## 2×1-reconstructed Si(001), otherwise Cl-terminated, reaction Si2H6(g) → SiH3* + SiH3* (dissociative adsorption) at the two atoms of one dimer (bare Si and bare Si), surface supercell of 2.36 nm²
transition-state theory on HSE06-D3(BJ)//r2SCAN+rVV10 with a CCSD(T) cluster correction results
remark: r2SCAN+rVV10 missed its lab check on barriers
log10 r (r in s⁻¹ per free site), from the gas phase at 1 Torr and 400 °C: 2.2
log10 r (r in s⁻¹ per free site), from the gas phase at 1 Torr and 600 °C: 2.1
log10 r (r in s⁻¹ per free site), from the gas phase at 1 Torr and 800 °C: 2.1
log10 r (r in s⁻¹ per free site), from the gas phase at 1 Torr and 1000 °C: 2.1
log10 k_ads→TS (k in s⁻¹) at 400 °C: 8.3
log10 k_ads→TS (k in s⁻¹) at 600 °C: 9.1

## hydroxylated (101) surface of α-cristobalite SiO2 with 4.9 single silanol groups nm⁻², etch step (*CH2)(*O)2SiF + CH3F(g) → (*O)2SiF2 + *CH2(CH3) (CH3F breaking the Si-C back bond; CH2 in place of one of the site's O neighbours), cell area 1.63 nm²
transition-state theory on ωB97M-V//r2SCAN+rVV10 with a CCSD(T) cluster correction results
remark: r2SCAN+rVV10 missed its lab check on barriers
log10 r (r in s⁻¹ per free site) from the gas phase at 1 Torr, 25 °C: -51.4
log10 r (r in s⁻¹ per free site) from the gas phase at 1 Torr, 250 °C: -28.4
log10 r (r in s⁻¹ per free site) from the gas phase at 1 Torr, 600 °C: -15.9
log10 k_ads→TS (s⁻¹) at 25 °C, adsorbed state as reactant: -46.5
log10 k_ads→TS (s⁻¹) at 250 °C, adsorbed state as reactant: -21.6
log10 k_ads→TS (s⁻¹) at 600 °C, adsorbed state as reactant: -8.3